First-principles data

According to r²SCAN+U, Cr3K2Cl2F6 (P21/c) has a single-crystal elastic constant C46 of -8.1 GPa.
At the r2SCAN level, Au4Th (C2/m) shows a NN Au–Au separation of 2.72 Å and a Th–Au nearest-neighbor distance of 3.10 Å.
According to r2SCAN, Rh6WTa (P4/mmm) has a DOS(E_F) (with SOC) of 0.54 per eV per atom and an E_coh (SOC) of 6.28 eV atom⁻¹.
At the r²SCAN+U level, SnFeNiO4 (Imma) shows an electron band mass of 0.33 m_0.